Computed values

## NaLiO2 in P63/mmc
DFT-r2SCAN results
total (electronic + ionic) dielectric constant: 6